Calculated properties

At the r2SCAN+rVV10 level, a Ru atom (bonded to 4 O) of intact adsorbed RuO4 on Mo(110) slab with a p(2×1) array of O adatoms in threefold-coordinated hollows (½ monolayer) (coverage 0.89 × 10¹⁴ cm⁻²) (remark: partly dissociated, with a bond stretched by over 18%; at best metastable, as a reacted form is lower; a bond of the surface opens) shows a length of the shortest ruthenium–oxygen bond of 1.62 Å, a maximum Ru–O bond length of 2.07 Å and a Δz above the uppermost heavy atom of the adsorbate-free surface of 1.5 Å.

According to r2SCAN+rVV10, a Ru atom (in O3Ru; bonded to 3 O, and to Ge of the surface) of reacted RuO4 (split into O3Ru (on Ge and Si) and O (on Si)) on Si0.5Ge0.5(100)-(2×1), with one H on each dimer atom (coverage 0.82 per nm²) (remark: one random arrangement of the alloy; other products may be lower) has a length of the shortest ruthenium–oxygen bond of 1.67 Å, a maximum Ru–O bond length of 1.96 Å, an adsorbate–surface Ru–Ge bond length of 2.55 Å and a Δz above the uppermost heavy atom of the adsorbate-free surface of 0.9 Å.